Be12Nb (I4/mmm): theory against experiment

Lattice constant a
- calculated, r2SCAN meta-GGA: 7.332 Å
- experiment: 7.376 Å (ThMn12 type)

Shear modulus
- calculated, r2SCAN meta-GGA: 148 GPa
- experiment: 85.8 GPa (D2b, highly anisotropic compound)

Bulk modulus
- calculated, r2SCAN meta-GGA: 137 GPa
- experiment: 177 GPa (D2b)